DFT results

With BEEF-vdW, we obtain for a NiIn2(010) slab (space group Fddd) (slab thickness = 9.4 Å) a DOS near E_F (about ±0.2 eV) of 0.476 states/eV per atom.

Calculations on a TiSiSb(100) slab (space group P4/nmm) (slab thickness = 5.4 Å) with HSE06 yield a DOS near E_F (about ±0.2 eV) of 0.465 states/eV per atom.

With PBEsol, we obtain for the (10-10) surface of Sr2NiCu (space group P63/mmc) (10.8 Å film) a DOS near E_F (about ±0.2 eV) of 0.618 states/eV per atom.

With LDA, we obtain for a (110)-cut slab of Ta2W (~9 Å thick ({611} of the parent cubic lattice), outermost W replaced by Mo) a DOS near E_F (about ±0.2 eV) of 1.006 states/eV per atom.